r²SCAN+rVV10 predicts that the (10-1) surface of Ba2SnS4 [P21/c] (ending in 2 S over S) has an azimuthally averaged tensile surface stress of 0.6 N/m. r2SCAN predicts that the (010) facet of monoclinic Sc5S7 [C2/m] (top layer Sc5S7, then Sc5S7) has an azimuthally averaged tensile surface stress of 0.8 N/m. r2SCAN predicts that the (001) facet of monoclinic YSc3O [P21/c] (top layer Sc2O, then YSc) has an azimuthally averaged tensile surface stress of 1.0 N/m. r2SCAN gives the (100) facet of orthorhombic Co3B [Pnma] (top layer Co, then B) an azimuthally averaged tensile surface stress of 3.1 N/m. r2SCAN gives the (101) facet of orthorhombic BaIrIn4 [Pmma] (top layer half a layer of In, then Ba) an azimuthally averaged tensile surface stress of 0.9 N/m. r2SCAN gives the (001) surface of Li2TiF6 [P42/mnm] (ending in LiF2 over TiF2) an azimuthally averaged tensile surface stress of 0.0 N/m. r2SCAN predicts that the (001) facet of tetragonal Sc2Rh5P2 [P4/mmm] (top layer half a layer of Sc, then P) has an azimuthally averaged tensile surface stress of 1.9 N/m. r²SCAN+rVV10 gives the (100) surface of Tl2Sn2S3 [C2/c] (ending in S over TlSn) an azimuthally averaged tensile surface stress of 0.2 N/m. r2SCAN gives the (001) facet of monoclinic Sc2Zr3C4 [C2/m] (top layer Sc, then C) an azimuthally averaged tensile surface stress of 0.8 N/m. r2SCAN predicts that the (211) facet of A15 Ta3Sn (top layer Ta, then TaSn) has an azimuthally averaged tensile surface stress of 1.9 N/m. r2SCAN predicts that the (001) facet of tetragonal YFe2B2 [I4/mmm] (top layer half a layer of Y, then B) has an azimuthally averaged tensile surface stress of 0.5 N/m. r2SCAN gives the (100) facet of orthorhombic Cu3Ge (top layer Cu3Ge, then Cu3Ge) an azimuthally averaged tensile surface stress of 4.1 N/m. r²SCAN+U gives the (010) facet of monoclinic Ba2VO4 [P21/c] (top layer half a layer of Ba2O2, then Ba) (remark: The ionisation energy lies outside the usual range, so it may be wrong) an azimuthally averaged tensile surface stress of 0.0 N/m. r2SCAN gives the (10-1) facet of monoclinic La6Ir3Au2 [C2/m] (top layer La, then 2 La) an azimuthally averaged tensile surface stress of 0.8 N/m. r2SCAN predicts that the (10-10) facet of hexagonal HoNiAl [P-62m] (top layer Ho, then Ni) has an azimuthally averaged tensile surface stress of 0.6 N/m. r2SCAN gives the (0001) facet of hexagonal Ni2Si3 [P63/mmc] (top layer half a layer of Si, then Ni) an azimuthally averaged tensile surface stress of -1.0 N/m. r2SCAN predicts that the (110) surface of L12 NbRu3 [Pm-3m] (ending in half a plane of Ru over NbRu) has an azimuthally averaged tensile surface stress of 1.8 N/m. r2SCAN gives the (100) facet of L10 MnGa [P4/mmm] (top layer half a layer of Mn, then Ga) an azimuthally averaged tensile surface stress of 0.9 N/m. r²SCAN+rVV10 gives the (010) facet of monoclinic K3GdAs2S8 [C2/c] (top layer half a layer of K, then KS2) an azimuthally averaged tensile surface stress of 0.2 N/m. r²SCAN+rVV10 predicts that the (110) facet of tetragonal ordered Cd0.5Zn0.5Se [I-42d] (top layer Se, then CdZn) has an azimuthally averaged tensile surface stress of 0.3 N/m. r²SCAN+rVV10 gives the (101) facet of orthorhombic Y2GaTe [Cmcm] (top layer Y2GaTe, then Y2GaTe) an azimuthally averaged tensile surface stress of 1.2 N/m. r2SCAN predicts that the (10-10) facet of hexagonal LaPdAs [P63/mmc] (top layer PdAs, then 2 La) has an azimuthally averaged tensile surface stress of 0.1 N/m. r2SCAN gives the (10-17) facet of rhombohedral Hf3Al4C6 [R-3m] (top layer Al, then C and C) an azimuthally averaged tensile surface stress of 1.3 N/m. r2SCAN gives the (010) facet of monoclinic SrZnTi2O6 [C2/c] (top layer Zn, then 2 O and Sr) an azimuthally averaged tensile surface stress of -0.2 N/m. r2SCAN predicts that the (20-1) facet of monoclinic Sr2Bi2O2Se3 [C2/m] (top layer Se, then Bi) has an azimuthally averaged tensile surface stress of -0.1 N/m. r²SCAN+rVV10 gives the (10-110) facet of rhombohedral Bi2SnTe4 [R-3m] (top layer Te, then Bi) an azimuthally averaged tensile surface stress of 0.0 N/m. r2SCAN gives the (100) facet of tetragonal Sm5Tl3 [I4/mcm] (top layer Sm, then Tl) an azimuthally averaged tensile surface stress of -0.2 N/m. r2SCAN predicts that the (010) facet of orthorhombic FeB2 [Pnma] (top layer B, then Fe) has an azimuthally averaged tensile surface stress of -0.9 N/m. r2SCAN gives the (112) facet of tetragonal La2MgPt4Si3 [P-4m2] (top layer PtSi, then La2MgPt2Si) an azimuthally averaged tensile surface stress of 0.9 N/m. r²SCAN+U predicts that the (010) facet of orthorhombic Ce2NCl3 [Ibam] (top layer Cl, then Ce) has an azimuthally averaged tensile surface stress of 0.6 N/m. r2SCAN predicts that the (001) facet of orthorhombic Mg4Al [Immm] (top layer Mg, then Mg and Al) has an azimuthally averaged tensile surface stress of 0.8 N/m. r2SCAN predicts that the (111) surface of ScCo2 [Fd-3m] (ending in half a plane of Co over Sc) has an azimuthally averaged tensile surface stress of 2.5 N/m.